{"formula": "GeSc2Si2", "sg": "#59", "xc": "DFT (r2SCAN)", "crystal density [g/cc]": 4.05, "decomposition energy (negative if stable) [meV atom⁻¹]": 49, "cohesion energy [eV per atom]": 4.91, "DOS(E_F) [per eV per atom]": 0.55}
{"formula": "ordered Ba0.5Sr1.5Pt", "sg": "#164", "xc": "DFT (r2SCAN)", "crystal density [g/cc]": 5.34, "decomposition energy (negative if stable) [meV atom⁻¹]": 34, "cohesion energy [eV per atom]": 3.81, "DOS(E_F) [per eV per atom]": 0.34}